Calculated properties

ML SnO on an Al(111) electrode was studied in r²SCAN+rVV10 with HSE06 band edges (remark: this method failed a lab check: a barrier's change between two contacts, against spectra), where its electron barrier equals 1.59 eV and its hole barrier equals 2.40 eV.
Within r²SCAN+rVV10 with HSE06 band edges, a cubic ZrW2(100) contact to tetragonal CaHBr(001) (remark: this method failed a lab check: a barrier's change between two metals on one substrate) is found to have an electron barrier of 0.675 eV and a hole barrier of 4.48 eV.
Within r²SCAN+rVV10 with HSE06 band edges, Cu(111) bonded to tetragonal zirconia-structured ZrO2(101) is found to have an electron barrier of 1.75 eV. When Cu on ZrO2 is measured, the Schottky barrier for electrons is 3.25 eV (ALD film on (100) Si, internal photoemission).
Within r²SCAN+rVV10, a tetragonal YPO4(110)/tetragonal Na2HgO2(001) junction is found to have a work of separation of 0.617 J/m², a shortest distance across of 2.17 Å and an interface dipole of 2.18 eV.